Simulation summary

We ran r2SCAN on HfVCSi (space group R3m) and found that its crystallographic density D_x is 8.214 g/cc, its mean nearest-neighbour (NN) spacing is 2.251 Å, its cell parameter a is 3.130 Å, its unit-cell edge length c is 19.27 Å and its mean distance between the hafnium site and the 3 closest atoms is 2.232 Å.

When PbHgSTe (space group R3m) is calculated with PBE, the crystallographic density D_x is 6.552 g/cc, the mean nearest-neighbour (NN) spacing is 2.810 Å, the cell parameter a is 4.353 Å, the unit-cell edge length c is 26.29 Å and the mean distance between the lead site and the 4 closest atoms is 3.121 Å.

When SnZr2CGe2 (space group I-4m2) is calculated with PBEsol, the crystallographic density D_x is 5.458 g/cc, the mean nearest-neighbour (NN) spacing is 2.395 Å, the cell parameter a is 3.973 Å, the unit-cell edge length c is 17.68 Å and the mean distance between the zirconium site and the 2 closest atoms is 2.178 Å.

We ran PBE on Nb3WSi2 (space group C2) and found that its crystallographic density D_x is 9.011 g/cc, its mean nearest-neighbour (NN) spacing is 2.586 Å, its cell parameter a is 7.975 Å, its lattice parameter b is 6.121 Å, its unit-cell edge length c is 7.963 Å and its angle between the a and c axes of the conventional cell is 100.4 deg.

We ran PBEsol on TlBi (space group R-3m) and found that its crystallographic density D_x is 11.52 g/cc, its mean nearest-neighbour (NN) spacing is 3.473 Å, its cell parameter a is 3.473 Å, its unit-cell edge length c is 17.11 Å and its shortest interatomic distance involving Bi is 3.473 Å.

When HfSnTi2O8 (space group P2) is calculated with PBE, the crystallographic density D_x is 5.540 g/cc, the mean nearest-neighbour (NN) spacing is 1.963 Å, the cell parameter a is 5.497 Å, the lattice parameter b is 5.507 Å, the unit-cell edge length c is 5.827 Å and the angle between the a and c axes of the conventional cell is 117.7 deg.

When Sn2GeSiN4 (space group Pmc2_1) is calculated with LDA, the crystallographic density D_x is 6.350 g/cc, the mean nearest-neighbour (NN) spacing is 1.892 Å, the cell parameter a is 5.515 Å, the lattice parameter b is 7.527 Å, the unit-cell edge length c is 4.966 Å and the mean distance between the tin site and the 4 closest atoms is 2.421 Å.

When Pb5C4Ge (space group Imm2) is calculated with r2SCAN, the crystallographic density D_x is 9.159 g/cc, the mean nearest-neighbour (NN) spacing is 2.353 Å, the cell parameter a is 3.830 Å, the lattice parameter b is 19.65 Å, the unit-cell edge length c is 5.574 Å and the mean distance between the Pb site and its first-shell neighbors is 2.331 Å.

When RuGe2 (space group Fm-3m) is calculated with PBEsol, the crystallographic density D_x is 8.123 g/cc, the mean nearest-neighbour (NN) spacing is 2.538 Å, the cell parameter a is 5.862 Å and the mean distance between the germanium site and the 4 closest atoms is 2.538 Å.

We ran PBEsol on Ni2PtCuAl2 (space group P-4m2) and found that its crystallographic density D_x is 7.931 g/cc, its mean nearest-neighbour (NN) spacing is 2.416 Å, its cell parameter a is 4.130 Å, its unit-cell edge length c is 5.279 Å and its mean distance between the nickel site and the 10 closest atoms is 2.677 Å.

We ran PBEsol on zinc-blende SiGe and found that its crystallographic density D_x is 3.898 g/cc, its mean nearest-neighbour (NN) spacing is 2.406 Å, its cell parameter a is 5.557 Å and its shortest interatomic distance involving Si is 2.406 Å.

When NaP2SbSe6 (space group C2) is calculated with r2SCAN+D3(BJ), the crystallographic density D_x is 4.265 g/cc, the mean nearest-neighbour (NN) spacing is 2.332 Å, the cell parameter a is 6.661 Å, the lattice parameter b is 11.65 Å, the unit-cell edge length c is 7.157 Å and the angle between the a and c axes of the conventional cell is 107.4 deg.